First-principles data

## the gas-phase insertion Nb(CH3)3Cl2 + SiCl2 → Nb(SiCl2CH3)(CH3)2Cl2
ωB97X-D3(BJ) results
interatomic distance of the former Nb–C bond in the product: 3.94 Å
Mayer bond order between the formerly bonded Nb and C atoms in the product: 0.00
r_Nb–Si (new bond, product geometry): 2.58 Å
Mayer bond order (MBO) of the newly formed Nb–Si bond in the product: 0.93
r_Si–C (new bond, product geometry): 1.86 Å
Mayer bond order (MBO) of the newly formed Si–C bond in the product: 1.18